Simulation summary

rVV10 gives ordered Ge0.75Sn0.25 in P3m1, no. 156 an average DOS within approximately ±0.4 eV of the Fermi level of 0.135 states/eV per atom.